{"compound": "SiO2(101) surface (α-cristobalite) bearing 4.9 OH/nm² as single silanols", "system": "reaction O-Zr(C5H5)(NMe2)2* → O-Zr(C5H5)(NMeCH2)* + HNMe2 (hydrogen transfer between ligands; following O-H* + ZrCp(NMe2)3 → O-Zr(C5H5)(NMe2)2* + HNMe2; the grafted Zr is bonded to one O of the surface), lateral cell area of 1.63 nm²", "method": "rev-vdW-DF2//r2SCAN+rVV10", "remark": "not checked against measurements", "reaction energy (to the adsorbed products, before desorption) [eV]": 0.65}
{"compound": "CoSi2", "space_group": "Fm-3m", "system": "freestanding 3.07-nm-thick (111)-oriented thin film, 30 atomic planes, both surfaces ending in Si 0.77 Å above the adjacent Co plane as cut, ordered N overlayer adsorbed on the upper surface at 8.2 atoms nm⁻², current in the [10-1] direction at 300 K, from atomic-sphere projections", "method": "r²SCAN", "remark": "the adsorbed layer is unstable against desorbing as molecules", "share of the ballistic conductance (layer 12 from the top, Si) [%]": 1.0, "share of the ballistic conductance (layer 13 from the top, Si) [%]": 1.0, "share of the ballistic conductance (layer 14 from the top, Co) [%]": 7.8, "share of the ballistic conductance (layer 15 from the top, Si) [%]": 1.0, "share of the ballistic conductance (layer 16 from the top, Si) [%]": 1.0, "share of the ballistic conductance (layer 17 from the top, Co) [%]": 7.2}
{"compound": "an isolated pair of neutral Cl and Rh atoms", "system": "lowest electronic state found, head-on collision, by centre-of-mass energy", "method": "scalar-relativistic PBE0", "remark": "not checked against measurements", "distance of closest approach (at 1 eV) [Å]": 1.669, "distance of closest approach (at 3 eV) [Å]": 1.599, "distance of closest approach (at 10 eV) [Å]": 1.450, "distance of closest approach (at 30 eV) [Å]": 1.252, "distance of closest approach (at 100 eV) [Å]": 1.008, "distance of closest approach (at 300 eV) [Å]": 0.793}
{"compound": "the reaction HI* + O* → OH* + I* on Cu(111)", "method": "harmonic transition-state theory on optB88-vdW//rev-vdW-DF2", "remark": "the same calculation in rev-vdW-DF2 missed its lab check on barriers; probably too high; no saddle, as the path falls straight to the products", "log10 of the backward rate constant in s⁻¹ (300 °C, per site at unit coverages)": -3.6}
{"compound": "the gas-phase dissociation GaMe2Et → GaMeEt + CH3", "method": "ωB97M-V//ωB97X-D3(BJ)", "remark": "not checked against measurements", "bond dissociation energy at 0 K [eV]": 3.22}
{"compound": "ScAl7N8", "space_group": "Cm", "system": "Be_Sc defect, chemically ordered alloy", "method": "r2SCAN with HSE06 band edges + a polaron self-interaction correction", "remark": "such peaks were too low in GaN; this method missed its lab check on levels", "emission peak if radiative (electron capture at charge 0) [eV]": 2.77}
{"compound": "a-HfO2-coated a-In2O3", "system": "added N atom (bonded to 1 H at 1.02 Å, 1 O at 1.40 Å and 2 In at 2.13 to 2.16 Å; 1.1 Å into the amorphous In2O3 from the interface) at an O vacancy with added NH (charge +2; 1.3 Å into the amorphous In2O3 from the interface) in a stack", "method": "HSE06 ΔSCF", "remark": "atoms' shifts narrowly missed their lab check; one small model of the interface; includes a wider rearrangement of the stack", "core-level N 1s binding energy (from the valence band maximum of amorphous In2O3, calibrated to one measured line) [eV]": 397.27}
{"compound": "gaseous ZrF4(PH3)⁻", "system": "doublet, anion of: tetrafluoro(phosphine)zirconium", "method": "ωB97X-D3(BJ)", "shortest Zr-F distance (center to ligand) [Å]": 1.982, "longest Zr-F distance (center to ligand) [Å]": 1.992, "Zr-P distance [Å]": 2.694, "smallest F-Zr-F angle [degrees]": 93, "largest F-Zr-F angle [degrees]": 156, "smallest F-Zr-P angle [degrees]": 81}